Calculated properties

Q: What does r²SCAN give for Ba₂O₄Th in No. 61?
A: The density is 6.77 g/cm³, the energy above competing phases is 28 meV/atom and the cohesive energy is 6.43 eV/atom.

Q: What does r²SCAN give for N₈Si₅Sr₂ in No. 9?
A: The density is 3.80 g/cm³, the energy above competing phases is 10 meV/atom and the cohesive energy is 5.72 eV/atom.

Task: estimate the r2SCAN+rVV10 result for NW₂ in No. 194.
Answer: density 17.55 g/cm³, energy above competing phases 55 meV/atom, cohesive energy 7.50 eV/atom and states at Fermi level 0.53 per eV per atom
Experimentally, NW2 (cubic, Fm-3m) has a density of 17.7 g/cm³.

Q: What does r2SCAN0 give for NaCa26O27 in Fm-3m?
A: The density is 3.38 g/cm³ and the energy above competing phases is 37 meV/atom.

Q: What does r²SCAN give for Ca₃N₄NaV in No. 2?
A: The density is 3.11 g/cm³, the energy above competing phases is 10 meV/atom and the cohesive energy is 4.61 eV/atom.

Q: What does r2SCAN+rVV10 give for CGaNb₂ MAX phase?
A: The density is 7.74 g/cm³, the energy above competing phases is -12 meV/atom, the cohesive energy is 6.69 eV/atom and the states at Fermi level is 0.43 per eV per atom.
In the lab, it shows a density of 7.73 g/cm³ (theoretical density from lattice parameters).

Q: What does r2SCAN+rVV10 give for Au₃Bi₅Cs₂ in No. 72?
A: The density is 9.99 g/cm³, the energy above competing phases is 32 meV/atom, the cohesive energy is 2.77 eV/atom and the states at Fermi level is 0.41 per eV per atom.

Task: estimate the r²SCAN result for Ru₅Sn₄Zn in No. 123.
Answer: density 10.96 g/cm³, energy above competing phases 72 meV/atom, cohesive energy 4.66 eV/atom and states at Fermi level 0.31 per eV per atom

Task: estimate the r²SCAN result for Ti2CdN in P63/mmc (no spin).
Answer: density 6.47 g/cm³, cohesive energy 4.91 eV/atom and states at Fermi level 0.48 per eV per atom

Task: estimate the r²SCAN result for Na₂O₃Zn₂ in No. 96.
Answer: density 4.21 g/cm³, energy above competing phases -16 meV/atom and cohesive energy 3.53 eV/atom

Q: What does r²SCAN give for La3MgAl2 in P4/mmm?
A: The density is 4.72 g/cm³, the energy above competing phases is 58 meV/atom, the cohesive energy is 3.74 eV/atom and the states at Fermi level is 0.69 per eV per atom.

Q: What does r2SCAN+rVV10 give for Hg3CdTe4 in P-43m?
A: The density is 7.31 g/cm³, the energy above competing phases is 4 meV/atom, the cohesive energy is 1.92 eV/atom and the states at Fermi level is 0.00 per eV per atom.

Task: estimate the r²SCAN result for CoIn₂La₆ in No. 189.
Answer: density 6.73 g/cm³

Q: What does r²SCAN give for Fe₃₁Pd₃₂Ti in No. 139?
A: The density is 9.79 g/cm³, the energy above competing phases is 18 meV/atom, the cohesive energy is 4.52 eV/atom and the states at Fermi level is 0.60 per eV per atom.

Task: estimate the r²SCAN result for Rh₃₁Ta in No. 221.
Answer: density 12.65 g/cm³, energy above competing phases 16 meV/atom, cohesive energy 5.56 eV/atom and states at Fermi level 1.23 per eV per atom

Q: What does r2SCAN+rVV10 give for CO₃Tl₂ in No. 12?
A: The density is 7.60 g/cm³, the energy above competing phases is -170 meV/atom and the cohesive energy is 4.74 eV/atom.
When it is measured, the density is 7.11 g/cm³ (monoclinic, 298 K).

Q: What does r²SCAN give for As₇In₂₄O₅₆V in No. 5?
A: The density is 6.96 g/cm³, the energy above competing phases is 30 meV/atom and the cohesive energy is 4.45 eV/atom.

Q: What does r²SCAN give for Ir₁₇Mg₃₆Mo in No. 123 (no spin)?
A: The density is 7.77 g/cm³, the cohesive energy is 3.78 eV/atom and the states at Fermi level is 0.333 per eV per atom.

Task: estimate the r2SCAN+rVV10 result for AgAsF₆ in No. 225.
Answer: density 3.46 g/cm³, energy above competing phases 50 meV/atom and cohesive energy 3.46 eV/atom

Q: What does r2SCAN+rVV10 give for MgMo₃S₄ in No. 2?
A: The density is 5.22 g/cm³, the energy above competing phases is -9 meV/atom and the cohesive energy is 4.99 eV/atom.

Q: What does r²SCAN give for BaIrO₃ in No. 15?
A: The density is 9.15 g/cm³, the energy above competing phases is 36 meV/atom, the cohesive energy is 5.33 eV/atom and the states at Fermi level is 0.40 per eV per atom.
In the lab, it shows a density of 9.17 g/cm³ (6H, crystallographic density).

Task: estimate the r²SCAN result for Ag₈Rh in No. 139.
Answer: density 10.59 g/cm³, energy above competing phases 76 meV/atom, cohesive energy 3.08 eV/atom and states at Fermi level 0.35 per eV per atom

Task: estimate the r2SCAN+rVV10 result for GeSi₇ in No. 215.
Answer: density 2.75 g/cm³, energy above competing phases 4 meV/atom and cohesive energy 4.72 eV/atom

Task: estimate the r²SCAN result for Pt₅Si₂Sr in No. 71.
Answer: density 13.62 g/cm³, energy above competing phases 4 meV/atom, cohesive energy 5.82 eV/atom and states at Fermi level 0.31 per eV per atom